DFT results

Compound; Space group; Case; Functional; Remark; Result
reaction Co(tmeda)Cl2* → Co(CH3N(CH2)CH2CH2N(CH3)CH3)Cl2* + H* on Co/Si-terminated CoSi(100) precovered with 6.4 Cl per nm²; -; 1.56 nm² cell, tmeda: tetramethylethylenediamine; rev-vdW-DF2; the barrier may be too low, as DFT didn't follow the whole path; "breaking C-H bond distance at the TS 1.66 Å; imaginary frequency of the transition state (magnitude, rigid slab) 615 cm⁻¹; total net Bader charge of the adsorbed species in the TS geometry -0.05 e; zero-point energy correction to the forward activation energy -0.18 eV"
clean GaP(001)-2×4 with mixed dimers; -; "reaction AsH2C(CH3)3(g) → AsHC(CH3)3* + H* (dissociative adsorption; AsHC(CH3)3 goes to the Ga atom and H to the P atom) at the two atoms of one dimer (bare Ga and bare P), 2.36 nm² cell"; transition-state theory on r²SCAN+rVV10; this method missed its lab check on barriers; "log10(k/s⁻¹) from the adsorbed state at 400 °C 6.9; log10(k/s⁻¹) from the adsorbed state at 550 °C 8.0; log10(k/s⁻¹) from the adsorbed state at 700 °C 8.8"
dinickel silicide; Pnma, orthorhombic; free-standing 0.37 nm thick (010) film, 2-monolayer film, J ∥ [001], 300 K; r²SCAN; not checked against measurements; "ballistic conductance per unit width 5.09 G₀/nm; G_ballistic/A 1.07 ×10¹⁵ S/m²; (G_bal/A)/(G_bal/A)_bulk 1.76; conductivity normalised by its bulk value at the same constant τ 1.42"
reaction Ru(acac)2(CO)2* → Ru(CH3C(O)CC(CH3)O)(acac)(CO)2* + H* on Al-terminated RuAl(100) precovered with 1.9 acac per nm²; -; 1.61 nm² cell, acac: acetylacetonate; rev-vdW-DF2; -; zero-point energy correction to the forward activation energy -0.20 eV